## BaSr3Mg2Sb3As (Cm)
DFT-r2SCAN results
mean Sb–neighbor distance (2 nearest neighbors): 2.962 angstrom
mean As–neighbor distance (2 nearest neighbors): 2.712 angstrom